AgAlTeSe in #24, F substitutional on Se (F_Se) by r2SCAN+rVV10 with HSE06 band edges -> (−/+) transition level above the valence band 1.30 eV, (−/+) transition level below the conduction band 0.77 eV